With one-shot HSE06 on r2SCAN+rVV10 orbitals and geometries, we obtain for polar o-HfO2 (110) (bulk Pmn2_1, free-standing slab, 5 cation layers) (indexed to lattice parameters 3.4, 5.1 and 3.8 Å, clean slab with relaxed in-plane lattice vectors, areas of the bulk-truncated slab) (remark: not checked against measurements) a parent bulk phase energy with the monoclinic (P21/c) bulk set to zero of 136.2 meV per cation.
With HSE06 on r2SCAN+rVV10 geometries, we obtain for an isolated slab with 3 metal-atom layers built from bulk antipolar Pbca ZrO2 in the (100) orientation (10.1 x 5.3 x 5.1 Å reference cell for hkl, uncovered surfaces) (remark: not checked against measurements) a parent bulk phase energy with the monoclinic (P21/c) bulk set to zero of 55.1 meV per cation.
Calculations on a free-standing Hf0.5Zr0.5O2 slab (parent phase: polar orthorhombic Pca21, orientation: (011), cation layers: 7) (bare faces, alternately stacked Hf and Zr planes, polar direction parallel to c) with LDA on r2SCAN+rVV10 geometries (remark: not checked against measurements) yield a parent bulk phase energy with the monoclinic (P21/c) bulk set to zero of 43.3 meV per cation.